Q: What does r2SCAN+U and HSE06 give for CsTiP2O7 (space group P21/c)?
A: The electronic permittivity is 2.75, the ionic permittivity is 4.59, the refractive index is 1.66, the birefringence is 0.046, the reflectance below the gap is 0.061 and the electronic polarisability is 14.3 Å³ per formula unit.